Simulation summary

GGA-PBEsol predicts that Ruddlesden–Popper Sr3Co2O5Cl2 (biaxially strained by +2% in the (001) plane, cell otherwise fixed) has a density of electronic states g(E) within roughly 0.4 eV on either side of the Fermi level of 0.580 states/eV per atom, a near-EF spin polarization of -68.09 %, a strain energy per atom of 6.670 meV atom⁻¹ and a mean in-plane stress σ∥ (positive = tensile) of 3.426 GPa. GGA-PBEsol predicts that ordered Ge0.5Si5.5C in R3m (+2.4% (0001) biaxial strain) has a density of electronic states g(E) within roughly 0.4 eV on either side of the Fermi level of 0.102 states/eV per atom, a strain energy per atom of 11.48 meV atom⁻¹ and a mean in-plane stress σ∥ (positive = tensile) of 4.402 GPa. SCAN predicts that ordered WGe0.25Si1.75 in Amm2 has a density of electronic states g(E) within roughly 0.4 eV on either side of the Fermi level of 0.102 states/eV per atom. PW91 gives elemental bismuth-IV in Cmce a density of electronic states g(E) within roughly 0.4 eV on either side of the Fermi level of 0.558 states/eV per atom. SCAN gives ordered Zr0.5Ti0.5Ge in Pmma (+2% (001) biaxial strain) a density of electronic states g(E) within roughly 0.4 eV on either side of the Fermi level of 0.489 states/eV per atom. r2SCAN meta-GGA gives WReS4 in P-3m1 (remark: doubtful) a density of electronic states g(E) within roughly 0.4 eV on either side of the Fermi level of 0.425 states/eV per atom. GGA-PBEsol predicts that Ir2Ni6TaSi3 in Pm has a density of electronic states g(E) within roughly 0.4 eV on either side of the Fermi level of 0.504 states/eV per atom. r2SCAN+D3(BJ) gives WMo3SeTe7 in Pm (+0.8% biaxial strain in the (001) plane) a density of electronic states g(E) within roughly 0.4 eV on either side of the Fermi level of 0.292 states/eV per atom and a mean in-plane stress σ∥ (positive = tensile) of 1.116 GPa. revPBE gives Li4MoFe3P4 in Amm2 a density of electronic states g(E) within roughly 0.4 eV on either side of the Fermi level of 0.483 states/eV per atom, a near-EF spin polarization of -29.72 % and a maximum site-projected spin moment of 1.384 Bohr magnetons. GGA-PBE gives VSn3S7Se in P3m1 a density of electronic states g(E) within roughly 0.4 eV on either side of the Fermi level of 0.227 states/eV per atom, a near-EF spin polarization of 77.34 % and a maximum site-projected spin moment of 1.516 Bohr magnetons. GGA-PBE predicts that monostrontium ruthenate in Pnma (biaxially strained by +2.4% in the (100) plane, cell otherwise fixed) (remark: doubtful) has a density of electronic states g(E) within roughly 0.4 eV on either side of the Fermi level of 0.879 states/eV per atom. r2SCAN meta-GGA gives C14 TiCr2 in P63/mmc a density of electronic states g(E) within roughly 0.4 eV on either side of the Fermi level of 0.672 states/eV per atom. DFT-LDA predicts that WTiO4 in Pnc2 has a density of electronic states g(E) within roughly 0.4 eV on either side of the Fermi level of 0.638 states/eV per atom. SCAN gives HfZr2NbO8 in Pmm2 (remark: doubtful) a density of electronic states g(E) within roughly 0.4 eV on either side of the Fermi level of 0.252 states/eV per atom. PW91 predicts that Hf5ZrC2N4 in P-3m1 has a density of electronic states g(E) within roughly 0.4 eV on either side of the Fermi level of 0.263 states/eV per atom. r2SCAN+rVV10 gives Hf3Nb3Al2C4 in P3m1 a density of electronic states g(E) within roughly 0.4 eV on either side of the Fermi level of 0.305 states/eV per atom. PBE+D3(BJ) predicts that La5Pb3 in P63/mcm (cell parameters taken from La5Sn3) has a density of electronic states g(E) within roughly 0.4 eV on either side of the Fermi level of 1.058 states/eV per atom. rVV10 predicts that Ge5C7 in P3m1 (-2% (0001) biaxial strain) has a density of electronic states g(E) within roughly 0.4 eV on either side of the Fermi level of 0.146 states/eV per atom and a mean in-plane stress σ∥ (positive = tensile) of -8.130 GPa. GGA-PBEsol gives NbW3Si8 in C2/m a density of electronic states g(E) within roughly 0.4 eV on either side of the Fermi level of 0.218 states/eV per atom. r2SCAN meta-GGA predicts that zirconium diarsenide in Pnma (sheared by +6.75% between the [100] and [010] axes) has a density of electronic states g(E) within roughly 0.4 eV on either side of the Fermi level of 0.183 states/eV per atom, a strain energy per atom of 28.07 meV atom⁻¹ and a shear component of the stress tensor of 6.554 GPa. r2SCAN meta-GGA gives TiMo2SnTe8 in C2/m a density of electronic states g(E) within roughly 0.4 eV on either side of the Fermi level of 0.544 states/eV per atom. GGA-PBE predicts that HfTiCu2Ge2 in Cmcm has a density of electronic states g(E) within roughly 0.4 eV on either side of the Fermi level of 0.377 states/eV per atom and a total energy with respect to the I4mm-ordered phase of 0.862 meV atom⁻¹. BLYP gives CuIn2Al3O8 in Cm (remark: doubtful) a density of electronic states g(E) within roughly 0.4 eV on either side of the Fermi level of 0.110 states/eV per atom and a near-EF spin polarization of -25.32 %. GGA-PBE gives Y2Ni12As7 in P-6 a density of electronic states g(E) within roughly 0.4 eV on either side of the Fermi level of 0.598 states/eV per atom. GGA-PBEsol gives Ti6CN5 in C2/m (+2% (100) biaxial strain) a density of electronic states g(E) within roughly 0.4 eV on either side of the Fermi level of 0.368 states/eV per atom, a strain energy per atom of 13.28 meV atom⁻¹ and a mean in-plane stress σ∥ (positive = tensile) of 11.11 GPa. optB88-vdW predicts that VW2NbS8 in Pmm2 (+1.6% (010) biaxial strain) has a density of electronic states g(E) within roughly 0.4 eV on either side of the Fermi level of 0.347 states/eV per atom, a near-EF spin polarization of -11.30 % and a maximum site-projected spin moment of 0.667 Bohr magnetons. DFT-LDA predicts that GaMn in P4/mmm (cell parameters taken from NiMn) has a density of electronic states g(E) within roughly 0.4 eV on either side of the Fermi level of 1.339 states/eV per atom and a maximum site-projected spin moment of 1.040 Bohr magnetons. rVV10 gives B4Ge in R-3m a density of electronic states g(E) within roughly 0.4 eV on either side of the Fermi level of 0.047 states/eV per atom. PBE+D3(BJ) predicts that Nb3ReS4Se4 in P3m1 (-2% (0001) biaxial strain) has a density of electronic states g(E) within roughly 0.4 eV on either side of the Fermi level of 0.701 states/eV per atom, a strain energy per atom of 10.76 meV atom⁻¹ and a mean in-plane stress σ∥ (positive = tensile) of -4.133 GPa. DFT-LDA predicts that In3Al3N4P2 in P3m1 has a density of electronic states g(E) within roughly 0.4 eV on either side of the Fermi level of 0.089 states/eV per atom. DFT-LDA predicts that PbMn3V4O12 in Im-3 has a density of electronic states g(E) within roughly 0.4 eV on either side of the Fermi level of 0.539 states/eV per atom, a near-EF spin polarization of 38.16 % and a maximum site-projected spin moment of 3.634 Bohr magnetons. GGA-PBEsol predicts that Mg14SnSb in Amm2 (-2.4% (001) biaxial strain) has a density of electronic states g(E) within roughly 0.4 eV on either side of the Fermi level of 0.435 states/eV per atom and a mean in-plane stress σ∥ (positive = tensile) of -2.244 GPa.